Crystal  System  Theory  Remark  Result
bixbyite In2O3  F_i, charge 0, spin 1/2, about C1 symmetry, nucleus: O with 3 In at 2.11 to 2.27 Å and 1 F at 2.26 Å, with the most spin  r²SCAN on HSE06 geometries  -  quadrupole coupling eQVzz/h of ¹⁷O -12.0 MHz; net spin on the atom (in its Voronoi cell) 0.793 electrons
gaseous AlH(NMe3)  name: hydrido(trimethylamine)aluminium  binary-encounter-Bethe (BEB) theory on Hartree-Fock orbitals with an ωB97M-V threshold  not checked against measurements  electron-impact ionization rate coefficient (Maxwellian electrons, kT = 2 eV) 2.4e-15 m³/s; electron-impact ionization rate coefficient (Maxwellian electrons, kT = 3 eV) 9.8e-15 m³/s; electron-impact ionization rate coefficient (Maxwellian electrons, kT = 5 eV) 3.7e-14 m³/s; electron-impact ionization rate coefficient (Maxwellian electrons, kT = 10 eV) 1.3e-13 m³/s
clean Ge(001)-(2×1)  reaction SiH3Cl(g) → SiH3* + Cl* (dissociative adsorption; the two halves go to facing atoms of two dimer rows) at whichever two nearby dimer atoms give the lowest path (bare Ge and bare Ge), A = 2.56 nm² per surface cell  r²SCAN+rVV10  -  length of the new Si-Ge bond in the product 2.39 Å; length of the new Cl-Ge bond in the product 2.22 Å
gas-phase abstraction Co(tmeda)Cl2 + SiH3 → Co(tmeda)Cl + SiH3Cl  tmeda: tetramethylethylenediamine  ωB97M-V//ωB97X-D3(BJ)  -  Eckart tunneling factor at the highest transition state (100 °C) 1; Eckart tunneling factor at the highest transition state (200 °C) 1; Eckart tunneling factor at the highest transition state (300 °C) 1; Eckart tunneling factor at the highest transition state (400 °C) 1